Simulation summary

Q: What does rVV10 give for C9H6AuClN3PS3 (P-1)?
A: The m<sub>h</sub>* (harmonic average over directions) is 1.933 m_0.

Q: What does mTASK give for ZrSnS2Se2 (P-3m1)?
A: The m<sub>h</sub>* (harmonic average over directions) is 0.413 m_0.

Task: estimate the PBEsol result for PbGeTeO<sub>6</sub> (#149).
Answer: m<sub>h</sub>* (harmonic average over directions) 0.649 m_0, Voigt–Reuss–Hill shear modulus 50.98 GPa, E<sub>VRH</sub> 132.6 GPa, C<sub>11</sub> 242.5 GPa and C<sub>12</sub> 110.9 GPa

Task: estimate the r2SCAN result for RbBrCl<sub>2</sub> (#166) (+2% biaxial strain in the (0001) plane) (remark: doubtful).
Answer: m<sub>h</sub>* (harmonic average over directions) 2.122 m_0